At the PBE0-D3(BJ)//ωB97X-D3(BJ) level, gaseous HfCl3Br (name: bromotrichlorohafnium) (remark: not checked against measurements) shows a vertical ionization potential of 11.00 eV, an adiabatic ionization potential of 10.74 eV, an electron affinity (vertical) of 0.65 eV, an EA_ad of 1.17 eV and a vertical detachment energy (VDE) of the anion of 2.29 eV.

According to B2GP-PLYP-D3(BJ)//ωB97X-D3(BJ), gaseous Zr(OMe)3(SMe) (name: (methanethiolato)trimethoxozirconium) (remark: not checked against measurements) has a vertical ionization potential of 8.31 eV and an adiabatic ionization potential of 7.82 eV.

According to PBE0-D3(BJ)//ωB97X-D3(BJ), gaseous In(NCO)2 (name: bis(isocyanato)indium) (remark: not checked against measurements) has a vertical ionization potential of 8.99 eV, an adiabatic ionization potential of 8.13 eV, an electron affinity (vertical) of 2.81 eV, an EA_ad of 3.44 eV and a vertical detachment energy (VDE) of the anion of 3.93 eV.

According to r2SCAN-D4//ωB97X-D3(BJ), gaseous SiMe3(OCH2CF3) (name: trimethyl(2,2,2-trifluoroethoxy)silane) (remark: not checked against measurements) has a vertical ionization potential of 9.54 eV and an adiabatic ionization potential of 9.10 eV.

According to B2GP-PLYP-D3(BJ)//ωB97X-D3(BJ), gaseous ZnMe2(thf) (name: dimethyl(tetrahydrofuran)zinc) (remark: not checked against measurements) has a vertical ionization potential of 8.68 eV and an adiabatic ionization potential of 7.58 eV.

At the B2GP-PLYP-D3(BJ)//ωB97X-D3(BJ) level, gaseous Ta(NMe2)5 (name: pentakis(dimethylamido)tantalum (PDMAT)) (remark: not checked against measurements) shows a vertical ionization potential of 7.03 eV and an adiabatic ionization potential of 6.17 eV.

At the r2SCAN-D4//ωB97X-D3(BJ) level, gaseous AlCl2(OPh) (name: dichloro(phenoxo)aluminium) (remark: not checked against measurements) shows a vertical ionization potential of 8.51 eV, an adiabatic ionization potential of 8.16 eV, an EA_ad of 1.43 eV and a vertical detachment energy (VDE) of the anion of 2.86 eV.

At the B2GP-PLYP-D3(BJ)//ωB97X-D3(BJ) level, gaseous InS (name: indium monosulfide) (remark: not checked against measurements) shows a vertical ionization potential of 8.74 eV, an adiabatic ionization potential of 8.23 eV, an electron affinity (vertical) of 2.62 eV, an EA_ad of 2.64 eV and a vertical detachment energy (VDE) of the anion of 2.64 eV.